Calculations on LiY2SbO6 in P21/c (element: Li, temperature: 1000, vacancies: 2) with PET-MAD, by classical dynamics (remark: an upper limit) yield a log10 of Li's tracer diffusion coefficient (or its upper limit) at 1000 K with 2% of its sites empty, in dynamics under a universal potential of -7.45 cm²/s and a log10 of Li's ionic conductivity (or its upper limit) at 1000 K with 2% of its sites empty, in dynamics under a universal potential of -3.28 S/cm.